crystal	space group	system	experimental value	method	remark	formation energy per atom [eV/atom]
Ti3Mo3C4	P3m1	-	-	DFT (PBEsol)	-	-0.32
CaGeTe2	Imma	-	-	PET-OMAD-S (machine-learned potential)	-	-0.81
Ga5AlAs2Sb4	C2	-	-	DFT (PBEsol)	-	-0.18
rock-salt NiO	-	FM state	NiO (Fm-3m): formation enthalpy -239.7 kJ/mol (298.15 K)	r2SCAN meta-GGA	doubtful: it includes the strain energy of another functional's geometry	-1.10
SrScAgTe3	Cmcm	-	-	PET-OMAD-S (machine-learned potential)	-	-1.10
AgCuHgGeTe4	I-4	-	-	PET-OMAD-S (machine-learned potential)	-	-0.06
SrCaTi2N4	P4mm	-	-	MACE-MPA-0+D3(BJ) (machine-learned potential)	-	-1.54
Hf2Nb2WC5	R3m	-	-	vdW-DF-cx	doubtful: it includes the strain energy of another functional's geometry	-0.70
Sc2FeCo3	R-3m	-	-	MACE-MPA-0 (machine-learned potential)	-	-0.34
CoNiCu3Al5	Cm	-	-	PET-OMat-S (machine-learned potential)	-	-0.34
ZrSnPt2Se8	C2/m	-	-	r2SCAN+rVV10	-	-0.70
Ni8AuAgSn2	P3m1	-	-	HSE06 hybrid DFT	-	0.04
FeMn	R-3m	-	-	MACE-MPA-0 (machine-learned potential)	not the ground state	0.05
Cd2SnS3	P-3m1	-	-	DFT-LDA	-	-0.66
Ru2FeAl	Fm-3m	-	-	TM	not the ground state; doubtful: it includes the strain energy of another functional's geometry	-0.31
Ta3W3Mo2	Cmm2	-	-	N12	doubtful: it includes the strain energy of another functional's geometry	-0.05
Zr4Mo2C3	P3m1	-	-	DFT (PBEsol)	-	-0.46
Cd6TeSe5	P1	-	-	PET-OMat-S (machine-learned potential)	-	-0.49
CoRuNi2Cu8	I4/mmm	-	-	MACE-MPA-0 (machine-learned potential)	-	0.10
BaGa2HfO6	P4/mmm	-	-	DFT (PBEsol)	-	-2.32
TaNbPt3	P4mm	-	-	DFT (PBEsol)	-	-0.66
NbAl5	R32	-	-	TM	-	-0.24
Cd2Hg4Se3Te3	P3m1	-	-	HSE06 hybrid DFT	-	-0.40
Ti4AlC2Te	P-6m2	-	-	r2SCAN meta-GGA	-	-0.79
Ru2N	I41/amd	-	-	DFT (PBEsol)	-	0.41
Cd6Hg2Se5Te3	P3m1	-	-	DFT (PBEsol)	-	-0.39
La2Ti2SiO9	C2/m	-	-	SevenNet-l3i5+D3(BJ) (machine-learned potential)	-	-3.30
TaSi3C2Ge2	P-4m2	-	-	SevenNet-l3i5 (machine-learned potential)	-	0.16
fluorite-type SnO2	Fm-3m	-	SnO2 (P42/mnm): formation enthalpy -138.2 kcal/mol, or -1.998 eV/atom	HSE06+D3(BJ)	doubtful: it includes the strain energy of another functional's geometry	-1.57
BaSr3S4	P4/mmm	-	-	SevenNet-l3i5 (machine-learned potential)	-	-2.12
TiIrNi2Ge2	P4mm	-	-	r2SCAN-L	doubtful: it includes the strain energy of another functional's geometry	-0.33
BaZnSb2	P4/nmm	-	-	optB88-vdW	-	-0.64